At the r2SCAN level, the 12 non-hydroxyl O atoms (those within 4 Å of the defect) at interstitial H (charge -1; as a hydroxyl; nearest metals Zn at 2.5 Å, In at 2.5 Å, In at 2.7 Å, Zn at 2.7 Å and Zn at 2.8 Å) in amorphous InGaZnO4 (cooled at 270 K/ps) (remark: not checked against measurements; a learned potential made the glass; the structure isn't a minimum in HSE06; it may ionize in a larger cell; metals trap two of the electrons, and in HSE06 such forms are almost never as stable as charge +1; includes a lasting rearrangement of the glass; without the cell's charged background, about 0.2 eV higher per unit of positive charge) shows an average initial-state O 1s BE shift vs. the same atoms in the defect-free cell of 0.00 eV.